{"compound": "BeAlB (1 1 0) surface", "space_group": "F4̄3m, #216", "system": "3.5 Å film", "method": "PBEsol", "surface energy [J/m2]": 1.89}
{"compound": "CoAgAl (1 0 0) surface", "space_group": "I4mm, #107", "system": "4.4 Å film", "method": "PBE", "surface energy [J/m2]": 1.72}